Calculations on a Mg atom (bonded to 6 C, and to 2 O of the surface) of intact adsorbed MgCp2 on amorphous SiO2 bearing 4.1 OH groups per square nanometer (adsorbate coverage of 0.69 per nm²) with HSE06 ΔSCF on r2SCAN+rVV10 geometries (remark: its lab check passed, but had no case like this; one small patch, and a learned potential made the glass; the surface is metastable, as it has a lower form; partly dissociated, with a bond stretched by over 18%; its calibration, in a metal, may not carry over) yield a Mg 2p3/2 BE (vs. E_vac of the adsorbate-free surface, one-point calibration to experiment) of 55.90 eV.
Calculations on V_Si near the interface of 4H-SiC with SiO2 on both polar c-plane faces (0.7 Å into the 4H-SiC from interface 1, the Si face, (0001), of 4H-SiC against SiO2, at a site bonded to 3 C + 1 O) with r²SCAN (remark: one site in one model; the defect moves or rebonds away from this site; includes a wider rearrangement of the stack; the same calculation in HSE06 missed its lab check) yield an ε(+2/+1) − E_VBM, 4H-SiC of 0.62 eV and an ε(+1/0) − E_VBM, 4H-SiC of 1.85 eV.
With r2SCAN+rVV10, we obtain for the reaction O(surface) + Cl2(g) → 2 Cl(surface) + 1/2 O2(g) on initially bare anatase TiO2(101), after replacing 5.2 O per nm² by 2 Cl each (1.16 nm² cell) (remark: not checked against measurements) a mean ΔE_rxn from zero up to this coverage of -0.17 eV.
With HSE06 (partly with r2SCAN force constants) + T-matrix and Boltzmann transport, we obtain for a Zr substitutional on Al in AlAs (aluminium arsenide) (+1 charge state, excluding phonon scattering by free carriers) (remark: the same calculation in r2SCAN missed its lab check on dopants that give free carriers; the defect's scattering is probably a little low) a defect concentration giving ΔκL/κL,0 = −10% at room temperature of 2.1e+18 cm⁻³ and a defect concentration giving ΔκL/κL,0 = −50% at room temperature of 3.4e+19 cm⁻³.
With LAK on r2SCAN geometries, we obtain for an O atom (bonded to 1 In and 2 Ga; 3.79 Å from the defect) at an O vacancy holding two H (charge 0; as two H on metals; the missing O was bonded to 1 In and 3 Zn; nearest metals Zn at 1.9 Å, In at 2.0 Å, Zn at 2.1 Å, Zn at 2.9 Å and Zn at 3.1 Å) in reduced-density amorphous InGaZnO4 (ρ = 4.75 g cm⁻³) (remark: such values missed their lab check; a learned potential made the glass) a ¹⁷O NMR quadrupolar coupling parameter C_Q of 4.56 MHz.
With HSE06 on r2SCAN+rVV10 geometries, we obtain for the perovskite polymorph of CaTiO3 (biaxially strained (110) film, ε = -2%, Pnma structure) (remark: not checked against measurements) a calculated bandgap of 4.01 eV.
With ωB97M-V//PBE0-D3(BJ), we obtain for the gas-phase reaction AsH2Me → AsH + CH4 (remark: not checked against measurements) a ΔH_rxn at 298 K of 112.8 kJ mol⁻¹, a Gibbs free energy of reaction at 298 K and 1 bar of 76 kJ mol⁻¹, a Gibbs free energy of reaction at 500 K and 1 bar of 52 kJ mol⁻¹ and a Gibbs free energy of reaction at 700 K and 1 bar of 27 kJ mol⁻¹.
Calculations on the reaction N-Hf(NMe2)3* + NH3 → N-Hf(NH2)(NMe2)2* + HNMe2 (co-reactant's ligand exchange; following N-H* + Hf(NMe2)4 → N-Hf(NMe2)3* + HNMe2; the grafted Hf is bonded to one NH and one NH2 of the surface) on β-Si3N4(0001) substrate with reactive-site densities of 6.0 NH2/nm² and 6.0 NH/nm² (periodic surface cell, 1.50 nm²) with rev-vdW-DF2//r2SCAN+rVV10 (remark: r2SCAN+rVV10 missed its lab check on barriers) yield an activation energy from the adsorbed state of 0.88 eV, a saddle-point energy relative to the separated reactants of 0.22 eV and an Ea,rev (from adsorbed products) of 0.35 eV.
Calculations on the reaction cyclo[CH2CH2CH2CHCHCH]* → chd* + H* on Al-terminated RuAl(100) (chd: 1,3-cyclohexadiene) with rev-vdW-DF2 yield a C-H bond length in the transition state (breaking bond) of 1.51 Å, a magnitude of the TS imaginary frequency with the slab atoms held fixed of 1264 1/cm, a net charge on the adsorbate at the saddle point (Bader partitioning) of -1.39 e and a zero-point energy correction to the forward activation energy of -0.17 eV.
Calculations on the reaction Al(iPr-amd)I* → AlI* + iPr-amd* on Al/Co-terminated CoAl(110) (iPr-amd: N,N'-diisopropylacetamidinate) with r2SCAN+rVV10//rev-vdW-DF2 (remark: this method puts whole depositions too far uphill; a bond is so stretched that an adsorbate may be little more than its pieces; the slab's lower magnetic state isn't used) yield a reaction energy at infinite separation of the adsorbed species of 1.03 eV.
With r2SCAN+rVV10, we obtain for the reaction AlBr* + F* + SiBr4(g) → AlBr2* + SiFBr3(g) at the added Al atom (originally bonded to 5 F) on α-AlF3(01-12) with one added AlF3 unit (1.92 nm² cell) (remark: not checked against measurements; a state may be metastable) a reaction energy of ligand uptake of -0.06 eV.
With r²SCAN, we obtain for HfO2:Si (polar orthorhombic, Pca2_1) with Si on 3.12% of cation sites and 3.12% of O sites vacant, the vacancies uncompensated (no applied stress, one quasirandom Hf31SiO62 supercell, single-domain homogeneous reversal by way of the T phase (P4_2/nmc)) (remark: the same calculation in r2SCAN+rVV10 missed its lab check; the tetragonal structure is distorted; real films switch at far lower fields) an Ec (intrinsic, max. path slope, forward) of 16.3 MV/cm and an intrinsic coercive field for backward switching, from the steepest slope of the energy path of 13.7 MV/cm.
With LAK + Boltzmann transport with a constant mean free path, we obtain for the Li-Pt compound LiPt [P-6m2] (structure optimized with r2SCAN) (remark: not checked against measurements) a transverse orbital magnetoresistance Δρ/ρ at Bλ = 100 T nm (averaged over three axes) of 0.41 %, a transverse orbital magnetoresistance Δρ/ρ at Bλ = 1000 T nm (averaged over three axes) of 15 %, an orbital LMR at B × MFP = 100 T nm (mean of three axes) of 0.010 % and an orbital LMR at B × MFP = 1000 T nm (mean of three axes) of 0.34 %.
Calculations on chlorine substituting for oxygen in amorphous indium zinc oxide with In:Zn = 2:1 (Fermi level at the conduction-band minimum, relative to ½Cl2 and ½O2) with DD-PBE0 (remark: a learned potential made the glass; not checked against measurements; some sites trap no further electrons) yield a σ(E_f) over sites, q = +1 of 0.34 eV.
With B3LYP-D4/C-PCM with no outer waters, we obtain for [Al(C2O4)(H2O)4]⁺ in aqueous solution (octahedral, singlet, ligand bound by 2 carboxyl O; ligand, in any protonation state: oxalate) a shortest aluminum–carboxyl oxygen bond length of 1.859 Å, a d_max(Al–O_carboxyl) of 1.870 Å, a shortest Al–Ow bond distance of 1.907 Å and a longest Al–O(H2O) bond of 1.941 Å.
With PBEsol + Landauer transport, we obtain for the [1-100]-tilt symmetric grain boundary on (33-68) in hcp-Ru (remark: the same calculation in r2SCAN missed its lab check) an area-specific resistance of 0.655 fΩ m², a mean electron reflectance of 53.0 % and a Landauer–Büttiker conductance per unit area of 0.8088 ×10¹⁵ S/m².
Calculations on the gas-phase reaction [ZnCl(OMe)]2 → 2 ZnCl(OMe) with a collision-limit estimate on CCSD(T)//PBE0-D3(BJ) (remark: not checked against measurements) yield a log₁₀ of the upper-bound high-pressure-limit rate coefficient in s⁻¹ at 200 °C of -4.3, a log₁₀ of the upper-bound high-pressure-limit rate coefficient in s⁻¹ at 300 °C of -0.2 and a log₁₀ of the upper-bound high-pressure-limit rate coefficient in s⁻¹ at 400 °C of 2.6.
Calculations on gaseous CrS3 (name: chromium trisulfide) with PBE0-D3(BJ)//ωB97X-D3(BJ) (remark: not checked against measurements) yield a vertical ionisation energy (VIE) of 9.33 eV, an adiabatic ionization energy (AIE) including structural rearrangement of the cation of 7.27 eV and an adiabatic electron affinity EA_ad of 3.60 eV.
With ωB97M(2)//PBE0-D3(BJ), we obtain for the gas-phase reaction P(OMe)3 + H2O → P(OH)(OMe)2 + MeOH (remark: not checked against measurements; the barrier from the reactants' complex may be much higher) a one-step enthalpic barrier at 298 K, measured from the isolated reactants of 156.7 kJ mol⁻¹.
With harmonic transition-state theory on RPBE//rev-vdW-DF2, we obtain for the reaction chd* → cyclo[CH2CHCHCHCHCH]* + H* on Mo/N-terminated β-Mo2N(001) (chd: 1,3-cyclohexadiene) a 200 °C forward rate constant, log10(k/s⁻¹) of 6.3, a 300 °C forward rate constant, log10(k/s⁻¹) of 7.5, a 400 °C forward rate constant, log10(k/s⁻¹) of 8.4, a log10 of the reverse rate coefficient in s⁻¹ per surface site at 300 °C, for unit coverages of the reacting species of 5.1 and a log10 of the probability of reaction per surface impingement from the gas at 300 °C of -1.7.
Calculations on SiMe3Cl adsorbed on a free sheet of graphene (coverage 0.77 per nm², intact) with r2SCAN+rVV10 yield a surface distortion energy of 0.00 eV, a deformation energy of the adsorbate of 0.00 eV, an interaction term of the adsorption energy, with adsorbate and surface in their deformed geometries of -0.36 eV and a ΔEc,nl on adsorption (nonlocal dispersion term) of -0.25 eV.
With r²SCAN, we obtain for an O atom (of a hydroxyl; neighbours Zn at 1.99 Å (which has 4 O), Zn at 2.03 Å (4 O), Zn at 2.09 Å (4 O); H at 0.967 Å; 0.97 Å from the defect) at interstitial H (charge +1; as a hydroxyl; nearest metals Zn at 2.5 Å, Zn at 2.5 Å, Zn at 2.5 Å, Ga at 3.2 Å and Ga at 3.2 Å) in amorphous In-Ga-Zn oxide (In:Ga:Zn = 1:2:1) (remark: such values missed their lab check; a learned potential made the glass) a ¹⁷O NMR quadrupolar coupling parameter C_Q of -6.37 MHz and an EFG tensor asymmetry of 0.16.
Calculations on the Sr-Au-Cd compound SrAuCd [Pnma] (r2SCAN-relaxed structure, b < a < c) with r2SCAN + spin-orbit coupling yield a ρ₀λ product along a (constant mean free path approximation) of 23.4 ×10⁻¹⁶ Ω m², a (ρ₀λ)_b, constant mean free path of 15.3 ×10⁻¹⁶ Ω m², a ρ₀λ product along c (constant mean free path approximation) of 26.1 ×10⁻¹⁶ Ω m² and a resistivity times electron mean free path (same λ for all states, from the directional mean of the conductivity) of 20.5 ×10⁻¹⁶ Ω m².
With r2SCAN ΔSCF, we obtain for an O atom (neighbours Zn at 1.90 Å (which has 4 O), Zn at 2.04 Å (4 O), In at 2.11 Å (6 O), In at 2.21 Å (6 O)) in amorphous In-Zn oxide (In:Zn = 1:1) (defect-free, quenched sample 1) (remark: not checked against measurements; a learned potential made the glass) an oxygen 1s core-level binding energy minus its mean value in the film without defects of -0.01 eV.
Calculations on C40 niobium disilicide ((0001)-oriented single crystal, current direction [11-20], completely diffuse boundary scattering at the surfaces) with r2SCAN + a Boltzmann size-effect model (remark: not checked against measurements; its bulk resistivity comes from a calculation that missed its lab check) yield an electrical resistivity at T = 295 K for a square cross-section interconnect line with 5 nm width of 70.4 μΩ·cm, an electrical resistivity at T = 295 K for a square cross-section interconnect line with 10 nm width of 55.3 μΩ·cm and an electrical resistivity at T = 295 K for a square cross-section interconnect line with 20 nm width of 47.4 μΩ·cm.
Calculations on m-ZrO2 (P21/c) (in-plane lattice fixed to the polar phase's (001) plane at +1% biaxial strain, most stable orientation of this phase) with GGA-PBEsol (remark: not checked against measurements) yield a mean strain-clamped static permittivity, electronic plus ionic of 21.5, a clamped static out-of-plane κ for the long axis along the film normal and the 2-fold axis in the film plane of 17.4, a mean optical dielectric constant of 5.34, a lowest eigenvalue of the clamped static dielectric tensor of 17.2, an intermediate principal value of the clamped static dielectric tensor of 23.1 and a largest principal static relative permittivity ε^S of 24.1.
Calculations on the initial uptake of tetrakis(ethylmethylamido)hafnium after the inhibitor 3-hexyne (100 Pa; a full layer wherever it stays) on clean W(110) vs. a-Si3N4 bearing 4.3 NH2/nm² and 4.3 NH/nm² (precursor partial pressure 10 Pa) with transition-state theory on rev-vdW-DF2//r2SCAN+rVV10 (no better than guessing on published processes) (remark: this method missed its lab check on sticking probabilities; first steps on ideal surfaces, not a film's selectivity; one patch of a glass that a learned potential made; the slab has a lower form; this approach missed its lab check on selectivity; uptake on W(110) is rough) yield a log10 of the W(110)/Si3N4 uptake rate ratio at 150 °C of -25.0, a log10 of the W(110)/Si3N4 uptake rate ratio at 250 °C of -20.6 and a log10 of the W(110)/Si3N4 uptake rate ratio at 350 °C of -17.7.
Calculations on the formation of the [ZrCl3(OH)2(H2O)]⁻ anion by H⁺ release from aqueous [ZrCl3(OH)(H2O)2] with r2SCAN-D4/SMD//B3LYP-D4 with no outer waters and a literature proton hydration energy (remark: the same calculation in ωB97M-V/SMD missed its lab check; the method's mean absolute error on like measurements is 4.0 log units) yield a −log Ka at 25 °C of 1.1.
With PBEsol ΔSCF on r2SCAN+rVV10 geometries, we obtain for an N atom (in C6H15InN; bonded to 3 C, and to Cu of the surface) of reacted (3-dimethylaminopropyl)dimethylindium (split into C6H15InN (on Cu) and CH3 (on Cu)) on bare (111)-oriented copper surface (adsorbate coverage of 1.14 per nm²) (remark: not checked against measurements; other products may be lower) a core-level N 1s binding-energy shift (relative to N bonded to 3 C and In in gaseous InMe2(dmp), after adding the adsorbate-free surface's work function) of -0.80 eV.
Calculations on an O atom (bonded to 2 Ga and 1 Zn; 3.02 Å from the defect) at an O vacancy (charge 0; the missing O was bonded to 2 Ga and 2 Zn; nearest metals Ga at 1.5 Å, Ga at 1.7 Å, Zn at 2.5 Å, Zn at 2.6 Å and Ga at 3.3 Å) in amorphous oxide of Ga and Zn in the atomic ratio 5:1 with LAK on r2SCAN geometries (remark: such values missed their lab check; a learned potential made the glass) yield a ¹⁷O NMR quadrupolar coupling parameter C_Q of 5.69 MHz.
Calculations on a single Cu adatom on Pd-substituted W(110) (Pd in 1/4 of the top layer) with GGA-PBEsol (remark: not checked against measurements; the added element's arrangement is assumed) yield a lowest hopping diffusion barrier of 0.477 eV and an activation barrier for atomic exchange between the adatom and the surface layer of 0.648 eV.
Calculations on an Al interstitial in cadmoselite (cadmium(II) selenide) with r2SCAN+rVV10 (remark: the guest may have taken a host atom's site; this charge state isn't settled) yield a dNN(Al–Se) at q = +3 of 2.39 Å and a dNN(Al–Se) at q = +1 of 2.41 Å.